Calculated properties

r²SCAN predicts that an O atom (bonded to 2 In and 2 Zn; 3.59 Å from the defect) at an O vacancy (charge 0; the missing O was bonded to 3 In and 1 Zn; nearest metals In at 2.2 Å, In at 2.3 Å, Zn at 2.4 Å, Zn at 3.2 Å and Zn at 3.2 Å) in amorphous In-Ga-Zn oxide (In:Ga:Zn = 2:1:3) (remark: such values missed their lab check; a learned potential made the glass; it may ionize in a larger cell; includes a lasting rearrangement of the glass; the sign means little, as η is near 1) has a quadrupole coupling C_Q of ¹⁷O of 3.31 MHz and a field-gradient asymmetry η of 0.94.
LAK on r2SCAN geometries gives an O atom (bonded to 1 In and 2 Ga; 2.69 Å from the defect) at an O vacancy holding one H (charge +1; as H on metal; the missing O was bonded to 2 In, 1 Ga and 1 Zn; nearest metals Ga at 1.8 Å, Zn at 2.3 Å, In at 2.6 Å, In at 2.9 Å and In at 3.1 Å) in amorphous indium gallium zinc oxide with an atomic ratio of In:Ga:Zn = 3:1:1 (remark: such values missed their lab check; a learned potential made the glass) a quadrupole coupling C_Q of ¹⁷O of 4.45 MHz.
HSE06 on r2SCAN geometries predicts that an O atom (bonded to 3 Ga; 2.66 Å from the defect) at an O vacancy (charge 0; the missing O was bonded to 3 Ga; nearest metals Ga at 1.7 Å, Ga at 1.7 Å, Ga at 2.1 Å, Ga at 3.1 Å and Ga at 3.2 Å) in amorphous Ga2O3 (remark: such values missed their lab check; a learned potential made the glass; the sign means little, as η is near 1) has a quadrupole coupling C_Q of ¹⁷O of 4.92 MHz.
LAK on r2SCAN geometries gives an O atom (bonded to 4 Zn at 1.92 to 1.99 Å) in amorphous In-Zn-O with In:Zn = 1:5 (pristine structure from quench run 5) (remark: such values missed their lab check; a learned potential made the glass) a quadrupole coupling C_Q of ¹⁷O of -1.36 MHz.
HSE06 on r2SCAN geometries predicts that an O atom (bonded to 4 In; 3.97 Å from the defect) at interstitial H (charge -1; as H on metal; nearest metals In at 1.8 Å, In at 2.1 Å, In at 2.8 Å, In at 3.1 Å and In at 3.2 Å) in amorphous In-Zn-O with In:Zn = 5:1 (remark: such values missed their lab check; a learned potential made the glass; usually not the lowest form at this charge) has a quadrupole coupling C_Q of ¹⁷O of 1.87 MHz.
HSE06 on r2SCAN geometries predicts that an O atom (bonded to 1 In and 2 Zn; to 2 In and 1 Zn without the defect; 3.25 Å from the defect) at an O vacancy with one H 3.2 Å away (charge -1; as H on metal; the missing O was bonded to 1 In, 1 Ga and 2 Zn; the metals nearest to the vacant site are Ga at 1.5 Å, In at 1.9 Å, Zn at 2.2 Å, In at 3.0 Å and In at 3.6 Å) in amorphous indium gallium zinc oxide with an atomic ratio of In:Ga:Zn = 2:1:2 (remark: such values missed their lab check; a learned potential made the glass; metals trap two of the electrons, and in HSE06 such forms are almost never as stable as charge +1) has a quadrupole coupling C_Q of ¹⁷O of -2.58 MHz.
r²SCAN predicts that an O atom (bonded to 2 In and 1 Ga; 2.87 Å from the defect) at an O vacancy (charge +2; the missing O was bonded to 3 In; nearest metals In at 2.3 Å, In at 2.6 Å, Ga at 2.9 Å, In at 3.3 Å and Ga at 3.4 Å) in amorphous In-Ga-O with In:Ga = 2:1 (remark: such values missed their lab check; a learned potential made the glass) has a quadrupole coupling C_Q of ¹⁷O of 4.56 MHz and a field-gradient asymmetry η of 0.76.
HSE06 on r2SCAN geometries gives an O atom (bonded to 3 Ga; 3.71 Å from the defect) at interstitial H (charge -1; as a hydroxyl; nearest metals Ga at 2.4 Å, Zn at 2.5 Å, Zn at 2.7 Å, Ga at 3.2 Å and Ga at 3.2 Å) in amorphous Ga-Zn-O with Ga:Zn = 2:1 (remark: such values missed their lab check; a learned potential made the glass; metals trap two of the electrons) a quadrupole coupling C_Q of ¹⁷O of 5.17 MHz.
LAK on r2SCAN geometries gives an O atom (bonded to 2 In and 1 Ga at 1.90 to 2.07 Å) in amorphous In-Ga-Zn oxide (In:Ga:Zn = 2:1:1) (defect-free, quenched sample 8) (remark: such values missed their lab check; a learned potential made the glass) a quadrupole coupling C_Q of ¹⁷O of 4.23 MHz.
HSE06 on r2SCAN geometries predicts that an O atom (bonded to 2 In, 1 Ga and 1 Zn; 2.74 Å from the defect) at an O vacancy (charge +2; the missing O was bonded to 2 In and 2 Ga; nearest metals In at 2.2 Å, Ga at 2.3 Å, Ga at 2.4 Å, In at 2.7 Å and Ga at 3.3 Å) in amorphous InGaZnO4 (a-InGaZnO4) (remark: such values missed their lab check; a learned potential made the glass) has a quadrupole coupling C_Q of ¹⁷O of 1.35 MHz.
HSE06 on r2SCAN geometries predicts that an O atom (bonded to 3 In and 1 Zn; 3.68 Å from the defect) at an O vacancy with one H 2.5 Å away (charge -1; as H on metal; the missing O was bonded to 4 In; the metals nearest to the vacant site are In at 1.6 Å, In at 1.9 Å, In at 2.4 Å, In at 2.6 Å and Zn at 3.6 Å) in amorphous In-Zn-O with In:Zn = 2:1 (remark: such values missed their lab check; a learned potential made the glass; it may ionize in a larger cell; metals trap two of the electrons, and in HSE06 such forms are almost never as stable as charge +1) has a quadrupole coupling C_Q of ¹⁷O of 2.09 MHz.
LAK on r2SCAN geometries gives an O atom (bonded to 1 Ga and 2 Zn; 3.78 Å from the defect) at an O vacancy with one H 2.5 Å away (charge -1; as H on metal; the missing O was bonded to 1 Ga and 3 Zn; the metals nearest to the vacant site are Ga at 1.6 Å, Zn at 1.6 Å, Zn at 1.7 Å, Zn at 2.5 Å and Ga at 3.2 Å) in amorphous Ga-Zn oxide (Ga:Zn = 1:5) (remark: such values missed their lab check; a learned potential made the glass; metals trap two of the electrons, and in HSE06 such forms are almost never as stable as charge +1) a quadrupole coupling C_Q of ¹⁷O of 4.85 MHz.